Relaxed structures from a DFT study of interstitial W in HfO2 (P21/c)

They can include metastable forms, forms that only their symmetry keeps from distorting, and reference structures, such as a clean host or a free molecule. Many lattices were held, and may come from another functional. Learned potentials proposed many of the starting structures, and made any amorphous part.

A supercell with the defect (48 Hf, 96 O and 1 W atoms, charge +4), relaxed in r2SCAN:
145
Lattice="-4.2489 10.3633 -5.2169 4.2489 10.3633 5.2169 11.0918 -5.1816 -5.2374" pbc="T T T"
Hf 7.764 5.389 -8.943
O 6.192 6.507 -8.009
O 6.657 9.027 -7.762
O 6.677 3.854 -7.748
O 3.378 6.047 -7.061
O 8.467 0.868 -7.025
O 8.497 6.043 -7.036
O 8.485 11.238 -7.041
Hf 5.104 4.972 -6.794
Hf 5.084 10.149 -6.78
Hf 7.322 7.561 -6.364
Hf 7.285 2.378 -6.324
Hf 2.204 7.549 -6.34
O 3.929 8.619 -6.081
O 9.019 -1.725 -6.047
O 9.019 3.445 -6.048
O 3.928 3.475 -6.037
O 9.035 8.635 -6.046
O -1.225 8.669 -6.002
O 10.885 -3.9 -5.457
O 10.85 1.266 -5.351
O 5.758 6.432 -5.394
O 5.745 11.625 -5.383
O 5.712 1.253 -5.333
O 0.628 6.467 -5.331
O 10.835 6.45 -5.301
O 0.598 11.615 -5.308
O 10.85 11.62 -5.344
O 6.247 9.115 -5.188
O 6.22 3.922 -5.127
O 1.108 9.117 -5.115
O 2.979 6.868 -4.474
O 8.079 12.105 -4.468
O 8.014 1.725 -4.419
O 8.024 6.922 -4.422
O -2.146 12.111 -4.368
O 2.916 12.056 -4.343
Hf 9.756 -2.37 -4.161
Hf 9.72 2.773 -4.154
Hf 4.719 7.919 -4.245
Hf 9.735 8.001 -4.15
Hf 4.653 13.165 -4.164
Hf 9.792 13.185 -4.159
Hf 4.67 2.808 -4.134
Hf -0.466 7.967 -4.128
Hf -0.413 13.196 -4.095
Hf 6.958 10.583 -3.815
Hf 6.851 0.209 -3.698
Hf 11.979 0.2 -3.699
Hf 1.809 5.448 -3.697
Hf 6.887 5.375 -3.741
Hf 1.724 10.523 -3.72
Hf 11.949 10.595 -3.7
Hf 6.88 15.751 -3.718
Hf 11.704 5.378 -3.599
O 8.583 -0.863 -3.454
O 3.465 9.42 -3.502
O 8.64 9.535 -3.457
O 3.459 4.277 -3.384
O 8.613 4.328 -3.424
O -1.602 9.508 -3.408
O 3.496 14.675 -3.417
O 8.592 14.66 -3.446
O 10.423 1.34 -2.752
O 5.309 6.474 -2.768
O 5.376 11.687 -2.835
O 5.254 1.323 -2.713
O 0.203 6.486 -2.71
O 10.309 6.543 -2.683
O 0.28 11.697 -2.674
O 10.403 11.713 -2.731
O 5.307 16.872 -2.73
O 5.922 8.925 -2.631
O 5.767 -1.331 -2.496
O 0.667 3.762 -2.489
O 5.803 3.823 -2.512
O 10.865 3.854 -2.488
O 0.699 9.017 -2.485
O 10.908 9.03 -2.511
O 0.691 14.219 -2.5
O 5.79 14.201 -2.514
O 12.691 6.046 -1.872
Hf 4.443 10.124 -1.896
O 7.61 11.229 -1.854
O 2.395 0.89 -1.824
O 7.591 0.86 -1.802
O 7.587 6.017 -1.801
O 2.559 6.136 -1.824
O 2.531 16.439 -1.816
Hf 4.262 4.984 -1.552
O 2.576 11.16 -1.566
Hf 4.217 -0.221 -1.502
Hf 9.287 4.945 -1.477
Hf -0.917 4.975 -1.504
Hf -0.903 10.134 -1.508
Hf 9.341 10.158 -1.531
Hf -0.905 15.336 -1.512
Hf 4.242 15.359 -1.537
Hf 6.416 2.354 -1.085
Hf 11.55 2.373 -1.114
Hf 1.293 7.544 -1.071
Hf 6.493 7.52 -1.136
Hf 11.544 7.572 -1.084
Hf 1.269 12.812 -1.096
Hf 6.515 12.776 -1.149
Hf 1.334 17.914 -1.075
Hf 1.408 2.465 -0.977
O 13.274 3.479 -0.865
O 8.128 3.435 -0.802
O 3.08 3.516 -0.751
O 8.133 8.672 -0.807
O 3.014 13.868 -0.779
O 2.969 8.814 -0.695
O 4.805 11.736 -0.24
O 9.964 6.434 -0.106
O 4.873 6.498 -0.137
O 0.246 3.943 0.111
O 10.461 3.919 0.093
O 5.384 3.951 0.109
O 0.22 9.115 0.137
O 10.463 9.097 0.104
O 5.189 9.281 0.072
O 0.263 14.272 0.112
O 5.379 14.34 0.105
O 0.245 19.487 0.103
W 3.293 10.568 0.29
O 2.092 6.864 0.787
O 7.166 6.93 0.786
O 12.307 6.885 0.769
O 2.059 12.015 0.772
O 7.165 12.085 0.754
O 2.066 17.265 0.82
Hf 3.827 7.816 1.124
Hf 8.924 7.968 1.079
Hf 3.839 13.362 1.084
Hf 6.059 5.388 1.521
Hf 6.122 10.571 1.529
O 2.521 9.431 1.728
O 2.62 4.308 1.822
O 7.72 9.454 1.834
O 2.586 14.692 1.819
O 4.19 11.441 2.069
O 4.459 6.45 2.51
O 4.863 8.973 2.707
Hf 3.351 10.146 3.711
